Simulation summary

With DFT (r2SCAN), we obtain for AlHfMn [Imma, No. 74] (remark: With all its spins parallel, the crystal lies 8.7 meV per spin above this order in r2SCAN, which is far less than in the model. So its spins don't follow the model, and none of these values can be relied on) a mean spins within spheres (Mn) of 3.24 μB.